DFT results

formula	space group	system	lab value	functional	result
PtIn2	Fm-3m	-	-	GGA-PBEsol	density of electronic states g(E) within roughly 0.2 eV on either side of the Fermi level 0.376 states/eV per atom; mean magnitude of the group velocity on the Fermi surface 11.41 10⁵ m/s; G_VRH 30.96 GPa; VRH Young's modulus 84.75 GPa; elastic stiffness c11 145.4 GPa; elastic stiffness c12 88.75 GPa
hexagonal close-packed zinc	-	-	plasma energy 10 eV	PBE+D3	density of electronic states g(E) within roughly 0.2 eV on either side of the Fermi level 0.177 states/eV per atom; direction-averaged ω_p 9.262 eV; Drude ħω_p (ab-plane component) 8.530 eV; c-axis Drude plasma frequency 10.58 eV; bulk resistivity × MFP, directional mean 9.102 10⁻¹⁶ Ω m²; ab-plane ρ × λ 10.35 10⁻¹⁶ Ω m²
HfNbB2	R-3m	on the lattice of HfNbC2	-	GGA-PBE	density of electronic states g(E) within roughly 0.2 eV on either side of the Fermi level 0.344 states/eV per atom; mean magnitude of the group velocity on the Fermi surface 6.843 10⁵ m/s
Heusler YPd2Pb	-	-	-	GGA-PBEsol	density of electronic states g(E) within roughly 0.2 eV on either side of the Fermi level 0.507 states/eV per atom; mean magnitude of the group velocity on the Fermi surface 5.582 10⁵ m/s; G_VRH 25.94 GPa; VRH Young's modulus 72.19 GPa; elastic stiffness c11 131.1 GPa; elastic stiffness c12 101.1 GPa